DFT results

- aqueous [Hf(OH)3(H2O)4]⁺, pentagonal bipyramidal, singlet: ωB97M-V/SMD//B3LYP-D4 with no outer waters smallest Wiberg bond order among the Hf–OH bonds 0.79, max. WBI(Hf–OH) 0.80, lowest Hf–O(H2O) WBI 0.29, maximum hafnium–water bond order (Wiberg) 0.35